compound, space group, system, functional, remark, result
"Si(111), with one OH on each top Si atom", -, "ordered monolayer of the silanetriol C10H7F17O3Si (O-H* + R-Si(OH)3 → O-Si(OH)2R* + H2O, R = 1H,1H,2H,2H-perfluorodecyl), molecular coverage 3.13 nm⁻², 2 per periodic cell", rev-vdW-DF2, this kind of calculation missed its lab check; the silanes aren't cross-linked, "monolayer thickness (top atom of the uncoated surface to top atom of the molecules, excluding H) 13.1 Å"
"InGaZnO₄ (amorphous, low density, 4.75 g/cm³)", -, "O atom (neighbours Ga at 1.85 Å (which has 4 O), Ga at 1.86 Å (4 O), Zn at 1.95 Å (3 O); 4.87 Å from the defect) at an O vacancy holding one H (charge 0; as H on metal; the missing O was bonded to 1 In and 3 Zn; nearest metals Zn at 1.8 Å, Zn at 1.9 Å, In at 2.1 Å, Zn at 2.3 Å and Zn at 3.4 Å)", HSE06 on r2SCAN geometries, not checked against measurements; a learned potential made the glass; this form is never the stable one in HSE06, isotropic ¹⁷O hyperfine constant a_iso -68.1 MHz; principal ¹⁷O hyperfine coupling constant of smallest magnitude -58.8 MHz; ¹⁷O hyperfine principal value (intermediate in magnitude) -59.0 MHz; largest-magnitude principal value of the ¹⁷O hyperfine tensor -86.4 MHz
Ir, Fm-3m, "Mn_Ir-C_i pair, supercell, N_sites = 108", DFT (r2SCAN), not checked against measurements; the functionals find different magnetic states, binding energy Eb in the most energetically favorable arrangement identified (positive values indicate attraction) 0.311 eV
"thermal ALD, film: CoSi₂, starting surface: CoSi₂(111), Si-terminated, pulse sequence: CoH(PF₃)₄, Si₂Cl₆, H₂", -, "doses: 10 Pa for 2 s then 100 Pa for 10 s then 100 Pa for 10 s, with 5 s purges", a mean-field microkinetic model on optB88-vdW//rev-vdW-DF2 (worse than guessing on published processes), "this model missed its lab check; growth from the precursor alone may be false; no growth of CoSi2; that may be false, as this functional puts deposition too far uphill", net Co GPC at 100 °C 0.00 atoms/nm²; net Si GPC at 100 °C 0.00 atoms/nm²; net Co GPC at 200 °C 0.00 atoms/nm²; net Si GPC at 200 °C 0.011 atoms/nm²
amorphous In-Ga-Zn oxide (In:Ga:Zn = 2:3:1), -, "O atom (neighbours Ga at 1.81 Å (which has 4 O), Zn at 1.90 Å (4 O), Zn at 2.00 Å (3 O); 3.02 Å from the defect) at an O vacancy (charge 0; the missing O was bonded to 2 In, 1 Ga and 1 Zn; nearest metals Zn at 1.4 Å, In at 1.8 Å, In at 2.3 Å, Ga at 2.7 Å and Ga at 3.8 Å), 1 eV broadening, energy scale calibrated to ZnO's measured peak", r2SCAN with half a core hole, such values missed their lab check; a learned potential made the glass, photon energy at which the O K-edge absorption cross section first reaches 0.25 Mb 532.04 eV; center of gravity of the O K-edge absorption from 528 to 548 eV 538.92 eV; position of the 1st of 3 absorption peaks at the O K edge 536.2 eV; energy of the 2nd of 3 maxima in the oxygen K-edge X-ray absorption spectrum 540.4 eV; hν at O K-edge XAS peak 3 of 3 545.3 eV
anatase-structured TiO₂–HfO₂ ordered as a (001) superlattice, -, "bilayer period of 5 + 1 cation planes, mechanically free, symmetry C2", DD-PBE0 on r2SCAN+rVV10 geometries, not checked against measurements, calculated bandgap 3.5 eV
hafnon (HfSiO₄), -, "phosphorus–aluminum complex (P(Si)–Al(Si)), charge -1, spin 1/2, about C1 symmetry, nucleus: O with 1 P at 1.60 Å and 2 Hf at 2.20 to 2.33 Å, 1.6 Å from the atom with the most spin", PBEsol on HSE06 geometries, this charge is never the stable one, ¹⁷O isotropic hyperfine coupling constant -23.3 MHz; ¹⁷O anisotropic HFCC A_aniso (A∥ = A_iso + 2A_aniso) -4.46 MHz; CQ(¹⁷O) -5.53 MHz; N↑ − N↓ in the atom's Voronoi cell 0.031 electrons
gaseous OsOCl2, -, name: dichlorooxoosmium, G0W0@ωB97X-D3(BJ)//ωB97X-D3(BJ), not checked against measurements, "electron binding energy of occupied level 7, numbered downward from the highest with degenerate levels taken together 14.7 eV; electron binding energy of occupied level 8, numbered downward from the highest with degenerate levels taken together 15.5 eV; electron binding energy of occupied level 9, numbered downward from the highest with degenerate levels taken together 16.2 eV; electron binding energy of occupied level 10, numbered downward from the highest with degenerate levels taken together 16.4 eV; electron binding energy of occupied level 11, numbered downward from the highest with degenerate levels taken together 25.5 eV; electron binding energy of occupied level 12, numbered downward from the highest with degenerate levels taken together 30.8 eV"
"fluorine incorporated in place of oxygen in an amorphous oxide of In, Ga and Zn in the atomic ratio 4:2:3", -, "on the oxygen site formerly bound to gallium at 1.88 Å, zinc at 2.05 and 2.06 Å and indium at 2.41 Å", DD-PBE0, a learned potential made the glass; not checked against measurements; one site in one model, "Fermi level, counted upwards from the conduction band minimum, at which the ion takes two electrons and parts into a neutral O vacancy and a distant ion (charge +1) 0.26 eV"
SiCH₃ adsorbed on the Si-terminated HfSi(210) surface (b < c < a), -, -, rev-vdW-DF2, -, "shortest bond between an Si atom of the adsorbate and an Si atom of the surface 2.35 Å; shortest Si-Hf distance (adsorbate Si, surface Hf) 2.73 Å; intra-adsorbate C–H bond length 1.10 Å; intra-adsorbate C–Si bond length 1.91 Å"
gas-phase ion-pair formation e⁻ + Co(CO)2(NO)(thf) → Co(CO)2(thf)⁺ + NO⁻ + e⁻, -, thf: tetrahydrofuran, B2GP-PLYP-D3(BJ)//ωB97X-D3(BJ), not checked against measurements, "Eth (thermochemical, 0 K) 7.13 eV"
amorphous In-Ga-Zn-O (In:Ga:Zn = 2:1:3), -, "O atom (bonded to 3 In and 1 Zn; 2.86 Å from the defect) at an O vacancy (charge +2; the missing O was bonded to 3 In and 1 Ga; nearest metals In at 2.2 Å, In at 2.3 Å, In at 2.5 Å, Ga at 2.6 Å and Ga at 3.1 Å)", DFT (r2SCAN), "not checked against measurements; a learned potential made the glass; without the cell's charged background, about 0.2 eV higher per unit of positive charge; with the core hole its sign may differ", "ΔEB(O 1s, initial state) with respect to the pristine-film O average 0.20 eV; initial-state chemical shift of the O 1s XPS binding energy from the same atom's defect-free value 0.14 eV"
atomic F on the Sc-terminated ScSi(010) surface, -, "axes c < a < b, 1.7 F atoms/nm², most stable site", rev-vdW-DF2, -, "lowest of the three vibrational frequencies of F (host atoms fixed) 141 cm^-1; F local vibrational mode (LVM) frequency, middle of three, host frozen 181 cm^-1; largest of the three fluorine vibration frequencies in the rigid-lattice approximation 328 cm^-1"
4H-SiC, P6₃mc, "carbon–boron complex (C(Si)–B(Si)), 4H polytype, charge 0, spin 1/2, on the quasi-cubic site of Si and the quasi-cubic site of Si, about C1 symmetry, nucleus: C with 4 C at 1.57 to 1.67 Å, part of the defect, 1.57 Å from the atom with the most spin", hybrid DFT (HSE06), -, isotropic HFCC for ¹³C -23.9 MHz; dipolar ¹³C hyperfine coupling constant T (A∥ = a_iso + 2T) 0.65 MHz; N↑ − N↓ in the atom's Voronoi cell -0.009 electrons; atomic s spin population ρs (PAW sphere) -0.004 electrons; PAW-sphere p spin population of the atom -0.015 electrons
zinc-blende GaAs, F-43m, "vacancy–magnesium complex (V(As)–Mg(Ga)), charge -2, atom: As with 3 Ga at 2.42 to 2.43 Å and 1 Mg at 2.61 Å, 2.6 Å from the defect", r2SCAN ΔSCF, such values missed their lab check; one k-point can split like atoms by about 0.3 eV, As 3d BE shift vs. pristine crystal -0.89 eV; initial-state contribution to the As 3d core-level shift relative to the perfect crystal -0.93 eV; ΔEB(As 3d) due to final-state effects (vs. the pristine host) 0.04 eV
conversion of Ru(acac)2(CO)₂* to co-adsorbed Ru(CH₃C(O)CHC(CH₂)O)(acac)(CO)₂* and H* on Ru(0001) covered beforehand with 5.7 NH per nm², -, "1.59 nm² cell, acac: acetylacetonate", harmonic transition-state theory on optB88-vdW//rev-vdW-DF2, "the same calculation in rev-vdW-DF2 missed its lab check on clean surfaces' barriers; any barrier to entering the layer is left out; may be too fast, as any rise to the separated fragments isn't counted", log10 of the unblocked reaction probability per gas-surface encounter at 300 °C (no blocking by the layer) 0.0
monoclinic HfO2, P21/c, "W on Hf's site next to a vacancy of Hf, net spin 1 μB at charge +1 and 0 μB at charge 0, in a metastable form at charge 0", DD-r2SCAN, one charge is never the lowest (negative U); such values missed their lab check, full width at half maximum of the emission band at 0 K for electron capture at charge +1 0.53 eV
SiO₂ on (001)-oriented Si with 1.5% compressive biaxial strain applied, -, Si atom (bonded to 3 O at 1.61 to 1.64 Å and 1 Si at 2.39 Å; 1.2 Å from the defect's centre; 3.3 Å into the amorphous SiO2 from the interface) at an O vacancy (charge 0; 2.7 Å into the amorphous SiO2 from the interface) in a stack, r2SCAN ΔSCF on HSE06 geometries, atoms' shifts narrowly missed their lab check; one small model of the interface; the frozen core made Si's shifts 12% too large in test molecules, XPS binding-energy shift of Si 2p from the same atom's defect-free value -0.75 eV
reaction Cu(P(CH3)3)(Cp)* → Cu(cyclo[CCHCHCHCH])(P(CH3)3)* + H* on Al-terminated θ-CuAl2(001) precovered with 21.9 Cu per nm², -, 1.83 nm² of surface per periodic cell, harmonic transition-state theory on RPBE//rev-vdW-DF2, "an adsorbate's ring lies on the surface, and has nearly left its metal; it may split as it lands; the layer has a lower arrangement that the search missed; the surface itself rearranges; the layer is metastable; may be too fast, as any rise to the separated fragments isn't counted", decadic logarithm of the forward rate coefficient in s⁻¹ at 200 °C -2.2; decadic logarithm of the forward rate coefficient in s⁻¹ at 300 °C 0.4; decadic logarithm of the forward rate coefficient in s⁻¹ at 400 °C 2.2
monoclinic ZrO₂, P2₁/c, "yttrium–magnesium complex (Y(Zr)–Mg(Zr)), charge -1, atom: Mg with 7 O at 2.04 to 2.30 Å, part of the defect", DFT (r2SCAN), -, ground-state Bader charge of Mg 1.71 e
V_Si + 4H complex near the amorphous SiO₂/amorphous InGaZnO₄ interface, -, 1.8 angstroms inside the SiO₂ (amorphous) from interface 1, hybrid DFT (HSE06), one site in one model; includes a wider rearrangement of the stack; not checked against measurements, "binding energy against dissociation into 4 free H atoms (positive = bound), with charge +2 conserved 16.45 eV; binding energy against dissociation into 4 free H atoms (positive = bound), with charge +1 conserved 16.86 eV; binding energy against dissociation into 4 free H atoms (positive = bound), with charge 0 conserved 17.60 eV; binding energy of 4 H relative to free atoms (positive = bound), with the Fermi level at the valence band maximum of amorphous InGaZnO₄ 16.45 eV; Eb relative to 4 free H atoms (positive if bound), EF at midgap of a-InGaZnO₄ 17.27 eV"
amorphous In-Zn oxide (In:Zn = 1:2), -, "Zn atom (bonded to 4 O and 1 H; to 5 O without the defect; 1.91 Å from the defect) at an O vacancy holding two H (charge +2; as one H on metal and a hydroxyl; the missing O was bonded to 2 In and 2 Zn; nearest metals In at 2.1 Å, Zn at 2.1 Å, Zn at 2.4 Å, In at 2.8 Å and Zn at 3.0 Å)", DFT (r2SCAN), such values missed their lab check; a learned potential made the glass, C_Q(⁶⁷Zn) 8.9 MHz; ηQ 0.14
CuAu-I ordered InGaAs₂, -, "vacancy–silicon complex (V(Ga)–Si(In)), In and Ga in alternate (001) planes (the real alloy is mostly random), charge -2, atom: Si with 4 As at 2.36 to 2.44 Å, part of the defect", HSE06 ΔSCF on r2SCAN geometries, such values missed their lab check; one k-point can split like atoms by about 0.3 eV; the frozen core may make Si's shifts 10 to 20% too large, ΔEB(Si 2p) relative to Si_Ga (q = +1) -0.91 eV
OH-terminated amorphous Al₂O₃ (7.2 OH nm⁻²), -, "adsorbed product of the step O-H* + ZnEt2 → O-ZnEt* + C2H6, coverage 0.90 × 10¹⁴ cm⁻²", r2SCAN on r2SCAN+rVV10 geometries, "one small patch, and a learned potential made the glass; the surface is metastable, as it has a lower form; the product may have lower forms", change in vacuum level on adsorption (after minus before) -0.39 eV